DFT results

## ZnCdS2 [Pmmn], 4 + 4 superlattice
DFT-r2SCAN results
average bond length from Zn to its 6 closest atoms: 2.575 Å